We ran PBEsol+DMFT on Co substituting for Ga in Ti2GaC MAX phase (space group P63/mmc) (1 in 8) and found that its largest paramagnetic-state d-shell local moment at long times is 0.696 μB and its instantaneous d-shell moment (maximum over sites) is 1.584 μB.

We ran MS0 on a (010)-oriented surface of Hf$_{2}$NiP (space group P2$_{1}$/m) (3.6 Å film) (remark: doubtful: it includes the strain energy of another functional's geometry) and found that its surface energy σ is 2.27 J m-2.

We ran rVV10 on a neutral Se vacancy (site 3 of 7) in Ti2Sn2SSe7 (space group P3m1) (36-atom cell, from the pure elements) and found that its E$_{form}$ is 0.86 eV.

We ran PBEsol on Ru incorporated on the Ir sublattice in iridium diphosphide (space group P2$_{1}$/c) (1 in 12) and found that its ΔE$_{sub}$ is 0.86 eV.

When the (010) surface of WRh2Co (space group Ama2) (9.2 Å film) is calculated with PBEsol+DMFT, the largest paramagnetic-state d-shell local moment at long times is 0.357 μB, the instantaneous d-shell moment (maximum over sites) is 1.527 μB and the quasi-particle mass in units of the bare band mass is 1.335.

When a neutral Ba vacancy in Ba2V5O9 (space group P4/mmm) (32-atom cell) is calculated with r2SCAN, the mean outward NN displacement Δr around the defect is 0.003 Å and the largest displacement of a host atom is 0.170 Å.

When HfZrN$_{2}$ (space group Pmmn) is calculated with r²SCAN+D3(BJ), the formation enthalpy is -1.96 eV atom⁻¹.

We ran DD-RSH-CAM on a neutral Ga self-interstitial in InCrGaF$_{6}$ (space group C2) (27-atom cell) and found that its calculated maximum gap around the Fermi energy is 4.254 eV, its calculated highest occupied to lowest unoccupied eigenvalue gap is 4.254 eV, its net spin magnetisation per cell is 11 μB and its largest single-site spin moment (m$_{max}$) is 3.374 μB.

We ran r2SCAN on In incorporated on the Y sublattice in Y$_{3}$BiO$_{6}$ (space group R-3) (1 in 12) and found that its ΔE$_{sub}$ is 5.46 eV.

When ScAlTa2O8 (space group Cmmm) is calculated with HSEsol, the calculated energy gap is 3.92 eV.

When a (101)-oriented surface of Y$_{4}$ZnAl (space group P4/mmm) (10.1 Å film) is calculated with PBEsol, the density of states within about 0.2 eV of the Fermi energy is 1.280 states/eV per atom.

We ran LDA on a (100)-oriented surface of ZrV$_{2}$B$_{2}$ (space group I4/mmm) (10.2 Å film) and found that its density of states within about 0.2 eV of the Fermi energy is 0.684 states/eV per atom.

We ran PET-OMat-S (machine-learned potential) on Hf$_{4}$TiMoSi$_{4}$ (space group P4/m) and found that its mean atomic volume is 17.0 A^3/atom.

We ran optB88-vdW on a (10-10)-oriented surface of Ca$_{3}$AuIn$_{3}$Ge$_{2}$ (space group P-62m) (12.7 Å film) (remark: doubtful: it includes the strain energy of another functional's geometry) and found that its surface energy σ is 0.86 J m-2.

We ran HSE06 on a (110)-oriented surface of CdSn$_{3}$Te$_{4}$ (space group P4/mmm) (12.4 Å film) (remark: doubtful: it includes the strain energy of another functional's geometry) and found that its surface energy σ is 0.13 J m-2.

When a (110)-oriented surface of TiFeCuAl (space group F-43m) (12.4 Å film) is calculated with r2SCAN, the density of states within about 0.2 eV of the Fermi energy is 0.782 states/eV per atom.